Calculated properties

compound & space group & system & functional & remark & result \\
\hline
wurtzite gallium mononitride & P6$_3$mc & Mn–Li complex (Mn$_{\mathrm{Ga}}$–Li$_{\mathrm{Ga}}$), charge -1, Cs symmetry, atom: the defect's Li, with 4 N as neighbours & DFT-r2SCAN & - & on-site force constant (stiffest axis, with all other atoms held) 6.41 eV/Å²; on-site force constant (middle axis, with all other atoms held) 5.84 eV/Å²; on-site force constant (softest axis, with all other atoms held) 3.95 eV/Å² \\
monoclinic hafnium(IV) oxide & - & S–Ca complex (S$_{\mathrm{O}}$–Ca$_{\mathrm{Hf}}$), charge +2, at a 3-fold site of O, C1 symmetry, atom: the defect's S, with 2 O, 4 Hf and 1 Ca as neighbours & DFT-r2SCAN & - & on-site force constant (stiffest axis, with all other atoms held) 34.7 eV/Å²; on-site force constant (middle axis, with all other atoms held) 26.8 eV/Å²; on-site force constant (softest axis, with all other atoms held) 18.8 eV/Å² \\
bixbyite diindium trioxide & - & N–Ga complex (N$_{\mathrm{O}}$–Ga$_{\mathrm{In}}$), charge 0, C1 symmetry, atom: the defect's N, with 1 Ga, 3 In and 1 O as neighbours & DFT-r2SCAN & - & on-site force constant (stiffest axis, with all other atoms held) 16.6 eV/Å²; on-site force constant (middle axis, with all other atoms held) 9.38 eV/Å²; on-site force constant (softest axis, with all other atoms held) 6.65 eV/Å² \\
hexagonal boron nitride & - & vacancy–O complex (v$_{\mathrm{B}}$–O$_{\mathrm{N}}$), at the measured lattice, charge -2, C2 symmetry, atom: the defect's O, with 2 B as neighbours & DFT-r2SCAN & - & on-site force constant (stiffest axis, with all other atoms held) 55.1 eV/Å²; on-site force constant (middle axis, with all other atoms held) 26.5 eV/Å²; on-site force constant (softest axis, with all other atoms held) 5.17 eV/Å² \\
B4 zinc monoxide & - & Na–In complex (Na$_{\mathrm{Zn}}$–In$_{\mathrm{Zn}}$), charge 0, Cs symmetry, atom: the defect's Na, with 4 O as neighbours & DFT-r2SCAN & - & on-site force constant (stiffest axis, with all other atoms held) 8.06 eV/Å²; on-site force constant (middle axis, with all other atoms held) 7.54 eV/Å²; on-site force constant (softest axis, with all other atoms held) 5.72 eV/Å² \\
alpha-aluminum(III) oxide & R$\bar{3}$c & C–C complex (C$_{\mathrm{Al}}$–C$_{\mathrm{Al}}$), charge -2, Ci symmetry, atom: one of the defect's two C, with 1 C and 2 O as neighbours & DFT-r2SCAN & - & on-site force constant (stiffest axis, with all other atoms held) 99.7 eV/Å²; on-site force constant (middle axis, with all other atoms held) 56.8 eV/Å²; on-site force constant (softest axis, with all other atoms held) 12.0 eV/Å² \\
4H-carborundum & - & O–Be complex (O$_{\mathrm{i}}$–Be$_{\mathrm{Si}}$), 4H polytype, charge -1, Cs symmetry, atom: the defect's Be, with 1 O and 3 C as neighbours & DFT-r2SCAN & - & on-site force constant (stiffest axis, with all other atoms held) 13.3 eV/Å²; on-site force constant (middle axis, with all other atoms held) 10.9 eV/Å²; on-site force constant (softest axis, with all other atoms held) 7.91 eV/Å² \\
alpha-germanium & - & H–C complex (H$_{\mathrm{i}}$–C$_{\mathrm{Ge}}$), at the measured lattice, charge 0, C3v symmetry, atom: the defect's H, with 1 C as neighbours & DFT-r2SCAN & - & on-site force constant (stiffest axis, with all other atoms held) 24.7 eV/Å²; on-site force constant (middle axis, with all other atoms held) 3.09 eV/Å²; on-site force constant (softest axis, with all other atoms held) 3.09 eV/Å²; harmonic zero-point energy with H less that with D 78 meV \\
monoclinic zirconium(IV) oxide & - & N–Al complex (N$_{\mathrm{O}}$–Al$_{\mathrm{Zr}}$), charge +2, at a 3-fold site of O, C1 symmetry, atom: the defect's N, with 2 O, 1 Al and 1 Zr as neighbours & DFT-r2SCAN & - & on-site force constant (stiffest axis, with all other atoms held) 33.7 eV/Å²; on-site force constant (middle axis, with all other atoms held) 18.8 eV/Å²; on-site force constant (softest axis, with all other atoms held) 15.2 eV/Å² \\
diamond (carbon) & - & Mg–B complex (Mg$_{\mathrm{C}}$–B$_{\mathrm{C}}$), charge -1, C3v symmetry, atom: the defect's B, with 3 C and 1 Mg as neighbours & DFT-r2SCAN & - & on-site force constant (stiffest axis, with all other atoms held) 44.7 eV/Å²; on-site force constant (middle axis, with all other atoms held) 42.9 eV/Å²; on-site force constant (softest axis, with all other atoms held) 32.4 eV/Å² \\
wurtzite aluminium nitride & P6$_3$mc & vacancy–B complex (v$_{\mathrm{Al}}$–B$_{\mathrm{Al}}$), charge -3, C1 symmetry, atom: the defect's B, with 4 N as neighbours & DFT-r2SCAN & the structure may be metastable in r2SCAN & on-site force constant (stiffest axis, with all other atoms held) 24.4 eV/Å²; on-site force constant (middle axis, with all other atoms held) 12.5 eV/Å²; on-site force constant (softest axis, with all other atoms held) 9.95 eV/Å² \\
cubic gallium monoarsenide & - & Si–O complex (Si$_{\mathrm{Ga}}$–O$_{\mathrm{As}}$), charge 0, Cs symmetry, atom: the defect's Si, with 1 O and 3 As as neighbours & DFT-r2SCAN & - & on-site force constant (stiffest axis, with all other atoms held) 33.0 eV/Å²; on-site force constant (middle axis, with all other atoms held) 14.4 eV/Å²; on-site force constant (softest axis, with all other atoms held) 10.1 eV/Å² \\
sphalerite zinc monoselenide & - & H–Al complex (H$_{\mathrm{i}}$–Al$_{\mathrm{Zn}}$), charge 0, C3v symmetry, atom: the defect's H, with 1 Al as neighbours & DFT-r2SCAN & - & on-site force constant (stiffest axis, with all other atoms held) 10.6 eV/Å²; on-site force constant (middle axis, with all other atoms held) 2.45 eV/Å²; on-site force constant (softest axis, with all other atoms held) 2.44 eV/Å²; harmonic zero-point energy with H less that with D 60 meV \\
diamond cubic elemental silicon & - & Se–S complex (Se$_{\mathrm{Si}}$–S$_{\mathrm{Si}}$), charge +1, C3v symmetry, atom: the defect's S, with 3 Si as neighbours & DFT-r2SCAN & - & on-site force constant (stiffest axis, with all other atoms held) 9.73 eV/Å²; on-site force constant (middle axis, with all other atoms held) 9.67 eV/Å²; on-site force constant (softest axis, with all other atoms held) 4.09 eV/Å² \\
2H-WS2 & P63/mmc & Cl on S's site next to interstitial H, 2H polytype, at the measured lattice, charge -1, Cs symmetry, atom: the defect's H, with 2 W and 1 Cl as neighbours & DFT-r2SCAN & - & on-site force constant (stiffest axis, with all other atoms held) 6.71 eV/Å²; on-site force constant (middle axis, with all other atoms held) 6.63 eV/Å²; on-site force constant (softest axis, with all other atoms held) 2.72 eV/Å²; harmonic zero-point energy with H less that with D 64 meV \\
3C-gallium monophosphide & - & vacancy–N complex (v$_{\mathrm{P}}$–N$_{\mathrm{P}}$), charge +1, C1 symmetry, atom: the defect's N, with 4 Ga as neighbours & DFT-r2SCAN & - & on-site force constant (stiffest axis, with all other atoms held) 14.3 eV/Å²; on-site force constant (middle axis, with all other atoms held) 10.4 eV/Å²; on-site force constant (softest axis, with all other atoms held) 9.01 eV/Å² \\